formula	space group	functional	result
Cd2Al2Te4Se	P-3m1	vdW-DF-cx	calculated band gap 0.24 eV
B7P3As2Sb2	R3m	r2SCAN	calculated minimum direct band gap 1.336 eV